DFT results

Formula	Case	Theory	Remark	Result
LaAlO3 in the amorphous state	reaction La-O + HCl → La-Cl + H-O of one molecule with one La-O bond, at one 2.6 Å bond picked for a low product, with the attacked La bonded to 7 O, and the leaving O to 4 La at angles of 97°, 113° and 126° to the bond, in the product	r2SCAN+rVV10	a learned potential made the glass; other bonds change too; the molecule falls apart with no barrier	q_Bader(attacked La) 2.17 e; q_Bader(leaving O) -1.37 e; partial charge (Bader) on the molecule's Cl -0.74 e; QTAIM charge of the transferred H atom 0.62 e
La2O3 in the amorphous state	reaction La-O + NH3 → La-NH2 + H-O of one molecule with one La-O bond, at one 2.36 Å bond picked as typical, with the attacked La bonded to 6 O, and the leaving O to 4 La at angles of 100°, 120° and 133° to the bond, with the molecule beside it, before it reacts	r2SCAN+rVV10	a learned potential made the glass; other bonds change too	q_Bader(attacked La) 2.06 e; q_Bader(leaving O) -1.38 e; partial charge (Bader) on the molecule's N -1.40 e; QTAIM charge of the transferred H atom 0.43 e